Computed values

| Crystal | Space group | Case | Functional | Remark | Result |
|---|---|---|---|---|---|
| perovskite-type NaTaO3 | - | epitaxial (111) film, +2% in-plane biaxial strain, P21/c symmetry | LDA | not checked against measurements | ΔE_strain relative to the unstrained structure 32.4 meV per formula unit; average in-plane stress σ_avg (> 0 for tension) 4.9 GPa |
| β-Si3N4(0001) slab capped with 6.0 NH2/nm² and 6.0 NH/nm² | - | etch step (*N)SiF3 + SF4(g) → *N(SF3) + SiF4(g) (SF4 breaking the last Si-N back bond; once the site has reacted with 2 HF; the site also has a dative bond), 1.50 nm² slab model | rev-vdW-DF2//r2SCAN+rVV10 | not checked against measurements; other bonds change too; the reference surface relaxed to a lower form | ΔE_rxn with reactants and products at infinite separation 0.44 eV; final-state energy relative to the separated reactants (products still adsorbed) 0.20 eV |
| w-aluminum nitride | - | zirconium–nitrogen defect pair (Zr_Al–N_i), charge +1, C1 but nearly Cs symmetry, local vibrational mode: the only one, mainly a stretch of N-N | PBEsol at r2SCAN's lattice | the structure changed as it relaxed | ω_harm 1275 cm-1 |
| HfZrO4 | Pc | N on O's site next to N on O's site, polar orthorhombic phase, Hf and Zr in alternate (001) planes, charge +1, spin 1/2, on the O site with 1 Hf and 2 Zr at a mean 2.11 Å and the O site with 1 Hf and 2 Zr at a mean 2.11 Å, about C1 symmetry, nucleus: N with 1 N at 1.36 Å, 2 Zr at 2.19 to 2.20 Å and 2 Hf at 2.34 to 2.90 Å, part of the defect, 1.36 Å from the atom with the most spin | HSE06 | - | p contribution to the site's PAW-sphere spin magnetisation 0.182 electrons |
| amorphous SrTiO3 | - | reaction Sr-O + HF → Sr-F + H-O of one molecule with one Sr-O bond, lowest found in a search over such bonds | PBE0-D3(BJ) on r2SCAN+rVV10 geometries | the same calculation in r2SCAN+rVV10 missed its lab check on reaction energies; a learned potential made the glass; the search is unsure in glasses with a metal; the attacked bond doesn't fully break | reaction energy ΔE referenced to the isolated molecule and the bare glass, negative if favorable -2.16 eV |
| α-Al2O3 | R-3c | Ag on Al's site, charge -1, spin 1/2, about C1 symmetry, nucleus: Ag with 6 O at 2.02 to 2.31 Å, part of the defect and with the most spin | DD-PBE0 on HSE06 geometries | - | net unpaired spin inside the atomic Voronoi polyhedron 0.569 electrons |
| formation of adsorbed 1,5-cyclooctadiene and H* from cyclo[CH2CH2CH2CHCH2CH2CHCH]* on Ir(100) | - | cod: 1,5-cyclooctadiene | r2SCAN+rVV10//rev-vdW-DF2 | the same calculation in rev-vdW-DF2 missed its lab check | forward activation barrier from the adsorbed reactant 0.42 eV |
| a CuInP2S6-type monolayer of CuAlP2Se6 | - | in a form with the mobile ion in the middle plane, moved towards the phosphorus, on the polar form's lattice | r2SCAN | not checked against measurements | total energy minus that of the polar form 102.32 meV per 10-atom cell |
| amorphous ternary oxide containing indium and gallium in a mole ratio of 1 to 5 | - | Ga atom (bonded to 4 O; 3.46 Å from the defect) at an O vacancy holding two H (charge +2; as one H on metal and a hydroxyl; the missing O was bonded to 1 In and 2 Ga; nearest metals Ga at 1.8 Å, Ga at 1.9 Å, In at 2.5 Å, Ga at 3.2 Å and Ga at 3.6 Å) | r2SCAN | not checked against measurements; a learned potential made the glass; without the cell's charged background, about 0.2 eV higher per unit of positive charge; with the core hole its sign may differ | initial-state contribution to the Ga 1s binding energy shift from the average over Ga atoms in the defect-free film -0.03 eV; initial-state contribution to the Ga 1s binding energy shift, referenced to the same atom with no defect present 0.10 eV |
| H diffusion along the Σ17 (530)[001] symmetric tilt grain boundary in bcc Mo | - | - | r2SCAN | this method missed its lab check | energy difference between substitutional H and the most stable state of H there 1.29 eV; relative energy of interstitial H, referenced to the most stable H state there 0.00 eV |
| SnO2 in non-crystalline form | - | reaction Sn-O + HBr → Sn-Br + H-O of one molecule with one Sn-O bond, at a single Sn–O bond (length 1.98 Å) picked for a low-lying product, the Sn attacked having 6 O bonded and the O leaving having 2 Sn, angled 125° to the bond, product structure | r2SCAN+rVV10 | a learned potential made the glass; other bonds change too; the molecule falls apart with no barrier | Bader effective charge of the Sn being attacked 2.45 e; Bader charge on the leaving O atom -1.27 e; q_Bader(Br of the molecule) -0.43 e; atoms-in-molecules (AIM) net charge of the transferred hydrogen 0.66 e |
| wurtzite GaN with Mg on 8.33% of the cation sites and Ge on 8.33% of the cation sites | - | stress-free, one quasi-random Ga40Mg4Ge4N48 cell, lowest unconstrained path found for polarization reversal in 48 formula units | r2SCAN+rVV10 | not checked against measurements | energy barrier to polarisation reversal, ΔEb 111.0 meV per formula unit |
| monoclinic gallium(III) oxide | - | substitutional sodium impurity at the gallium site, oct. Ga site, charge state 0 | r2SCAN | rough, as an atom is too loosely held to be harmonic | bond-stretching force constant k between Na and its nearest O neighbor 6.7 eV/Å²; k_stretch(Na–O) for the 2nd–3rd closest O atoms to Na 4.1 eV/Å²; bond-stretching force constant k between Na and its 4th closest O atom 2.7 eV/Å²; bond-stretching force constant k between Na and its 5th closest O atom 2.4 eV/Å²; bond-stretching force constant k between Na and its 6th closest O atom 1.6 eV/Å² |
| hexagonal La2O3 | P-3m1 | N on O's site next to N on O's site, charge +2, spin 1, on the O site with 6 La at a mean 2.73 Å and the O site with 4 La at a mean 2.39 Å, about Cs symmetry, nucleus: La with 5 O at 2.28 to 2.66 Å and 2 N at 2.47 to 3.04 Å, 3.04 Å from the atom with the most spin, mean of 2 alike | DD-PBE0 on HSE06 geometries | the isotropic part lacks core polarization | ¹³⁹La isotropic hyperfine coupling constant 34.2 MHz; b(¹³⁹La) (A∥ = a_iso + 2b) 7.89 MHz |
| reaction of Al(CH3O)(CH3)2 with CH3OH to form Al(CH3O)2(CH3) and CH4 in the gas phase | - | - | CCSD(T)//ωB97X-D3(BJ) | - | ΔrH(298 K) -140.2 kJ mol⁻¹ |
| diamond cubic silicon | - | sulfur–tellurium defect pair (S_Si–Te_Si), spin magnetic moments of 1 and 0 μB in charge states +1 and 0, respectively | r2SCAN | depends on the cell's size; this method missed its lab check | (+1/0) CTL above the VBM 0.71 eV; (+1/0) CTL below the CBM 0.06 eV |
| TiN(111), with a full layer of O in the places of the next N | - | one impact of a neutral 25 eV Ar atom, incident along the surface normal, on a trajectory passing 0.46 Å from the O atom 0.9 Å above the top and 1.34 Å from the Ti atom at the top, substrate at 0 K, depth measured down from the topmost host atom, negative above it | r2SCAN molecular dynamics | one trajectory, not a mean | potential energy gain after 1.2 fs -0.02 eV; potential energy gain after 7.1 fs 0.13 eV; potential energy gain after 13 fs 1.71 eV; potential energy gain after 20.4 fs 8.57 eV; potential energy gain after 23.1 fs 9.83 eV; potential energy gain after 32.2 fs 10.60 eV |
| GaF3(01-12) at its fivefold site | - | reaction Ga(OiPr)2* + F* → Ga vacancy + GaF(OiPr)2(g) at a top Ga atom (originally bonded to 5 F), A = 2.01 nm² per surface cell | HSE06-D3(BJ)//r2SCAN+rVV10 | not checked against measurements; a state may be metastable | ΔE_des of the etch product 4.31 eV |
| the gas-phase insertion SiHCl3 + GeH2 → GeH3SiCl3 | - | - | PW6B95-D3(BJ)//ωB97X-D3(BJ) | the same calculation in ωB97M-V missed its lab check on activation energies; a lower saddle may exist | enthalpy of activation at 298 K (singlet pathway, from separated reactants) -18.4 kJ mol⁻¹ |
| amorphous oxide with a metal composition of In:Ga:Zn = 5:1:6 | - | O atom (bonded to 1 In and 3 Zn at 1.92 to 2.14 Å), quenched, defect-free, sample ID 7 | HSE06 on r2SCAN geometries | such values missed their lab check; a learned potential made the glass; the sign means little, as η is near 1 | ¹⁷O QCC (C_Q) 2.02 MHz |
| Al2SiO5 in non-crystalline form | - | reaction Al-O + NH3 → Al-NH2 + H-O of one molecule with one Al-O bond, at one 1.72 Å bond picked for a low transition state and for a low product, with the attacked Al bonded to 4 O, and the leaving O to 2 Al at an angle of 169° to the bond, with the molecule beside it, before it reacts | r2SCAN+rVV10 | a learned potential made the glass; other bonds change too | Bader effective charge of the Al being attacked 2.50 e; Bader charge on the leaving O atom -1.63 e; q_Bader(N of the molecule) -1.39 e; atoms-in-molecules (AIM) net charge of the transferred hydrogen 0.44 e |
| monoclinic hafnia | P21/c | magnesium–copper defect pair (Mg_Hf–Cu_i), charge -3, atom: O with 1 Cu at 2.01 Å, 2 Hf at 2.07 to 2.09 Å, 1 Mg at 2.09 Å and 1 O at 2.54 Å, 2.0 Å from the defect | PBEsol ΔSCF on r2SCAN geometries | such values missed their lab check | ΔEB(O 1s) relative to the same site in the perfect lattice -1.15 eV; O 1s BE shift referenced to the mean over O sites in the pristine host -1.39 eV |
| RuSi | Pm-3m | K migration by the vacancy mechanism, on Ru's site, paired with a vacancy of Ru | RPBE on r2SCAN geometries | not checked against measurements; may not be converged with the cell's size | vacancy–solute binding energy, positive for attraction 0.44 eV |
| amorphous Ga-Zn oxide (Ga:Zn = 2:1) | - | Ga atom (bonded to 5 O; 3.49 Å from the defect) at an O vacancy holding one H (charge -1; as H on metal; the missing O was bonded to 3 Ga; nearest metals Ga at 1.2 Å, Ga at 1.8 Å, Ga at 2.8 Å, Ga at 2.9 Å and Zn at 3.5 Å) | LAK on r2SCAN geometries | such values missed their lab check; a learned potential made the glass; metals trap two of the electrons | ⁷¹Ga quadrupolar coupling constant C_Q 9.1 MHz |
| the reaction WF6(g) + 2 NH3(g) → W(s) + N2(g) + 6 HF(g) | - | - | RPBE//rev-vdW-DF2 | this method missed its lab check, putting depositions too far uphill | electronic energy change of the reaction, ΔE 4.09 eV; free energy of reaction, ΔGr, at 200 °C and a partial pressure of 1 bar for each gas 1.18 eV; free energy of reaction, ΔGr, at 300 °C and a partial pressure of 1 bar for each gas 0.63 eV; free energy of reaction, ΔGr, at 400 °C and a partial pressure of 1 bar for each gas 0.07 eV |
| gas-phase dissociative electron attachment e⁻ + SbCl3(NHMe2) → SbCl2(NHMe2)⁻ + Cl | - | - | r2SCAN-D4//ωB97X-D3(BJ) | not checked against measurements | reaction threshold energy from thermochemistry at 0 K 1.78 eV |
| am-In2O3 | - | In atom (with a share of the trapped electrons; neighbours O at 2.15, 2.20, 2.21 and 2.29 Å; nearest metal In at 2.78 Å; 3.07 Å from the defect) at interstitial H (charge -1; as a hydroxyl; nearest metals In at 2.5 Å, In at 2.6 Å, In at 2.7 Å, In at 2.9 Å and In at 3.0 Å) | LAK ΔSCF on r2SCAN geometries | not checked against measurements; a learned potential made the glass; it may ionize in a larger cell; metals trap two of the electrons, and in HSE06 such forms are almost never as stable as charge +1; without the cell's charged background, about 0.2 eV higher per unit of positive charge | In 3d XPS binding energy shift vs. the mean over In atoms in the defect-free film -0.31 eV |
| zircon-type hafnium silicate | - | substitutional cobalt impurity at the hafnium site, charge -2, spin 3/2, about Cs symmetry, nucleus: Co with 6 O at 2.05 to 2.33 Å, part of the defect and with the most spin | r2SCAN on HSE06 geometries | transition-metal guests' couplings missed their lab check; the orbital term is left out, and may be large; in a test radical the isotropic part was over 25% off the all-electron value | A_iso(⁵⁹Co) -156 MHz; ⁵⁹Co dipolar hyperfine term A_dip (A∥ = A_iso + 2A_dip) -11.9 MHz |
| h-boron nitride | - | carbon–magnesium defect pair (C_N–Mg_B), at the measured lattice, charge +1, spin 1/2, about Cs symmetry, nucleus: N with 3 B at 1.44 to 1.45 Å, 2.45 Å from the atom with the most spin, mean of 2 alike, the higher in isotropic coupling's size of 2 such | HSE06 | - | ¹⁴N A-tensor eigenvalue of smallest magnitude 4.04 MHz; ¹⁴N A-tensor eigenvalue of intermediate magnitude 4.24 MHz; largest-magnitude principal component of the nitrogen-14 hyperfine interaction 9.95 MHz; core spin-polarisation contribution to the ¹⁴N Fermi contact term -1.79 MHz |
| zinc-blende GaAs | F-43m | Ta on Ga's site, net spin 0 μB at charge +2 and 1 μB at charge +1 | DD-r2SCAN | such values missed their lab check | Eem^vert (e⁻ capture, initial q = +2) 1.08 eV; vertical photoionization energy for electron emission from charge state +1 1.30 eV; E_abs for hole photoemission to the valence band from q = +2 (vertical) 0.27 eV |
| rutile TiO2 | P42/mnm | Ru on Ti's site, net spin 3 μB at charge +1 and 2 μB at charge 0, in a metastable form at charge +1 | HSE06 | depends on the cell's size; the host also self-traps holes; such values missed their lab check | emission FWHM at 0 K for hole capture in charge state 0 0.48 eV |
| encounter complex of Mo(C6H6)(CO)2 and H2O en route to the oxidative-addition product MoH(C6H6)(OH)(CO)2 in the gas phase | - | S = 0 | r2SCAN-D4//ωB97X-D3(BJ) | not checked against measurements | enthalpy change from the free reactants at 298 K -82.8 kJ mol⁻¹ |